Simulation summary

Within DD-PBE0, O-site H (H_O) in an amorphous InGaZnO$_4$ model cooled at 270 K/ps (Fermi level at the conduction band minimum (CBM), statistics over 23 possible electron trap sites) (remark: a learned potential made the glass; not checked against measurements) is found to have a percentage of sites favoring the +1 charge state energetically of 74 % and a percentage of sites favoring the -1 charge state energetically of 26 %. Within DD-PBE0, H at an interstitial site in amorphous In-Zn oxide (In:Zn = 1:2 at. ratio) (Fermi level at the conduction band minimum (CBM), statistics over 28 possible electron trap sites) (remark: a learned potential made the glass) is found to have a percentage of sites favoring the +1 charge state energetically of 100 %.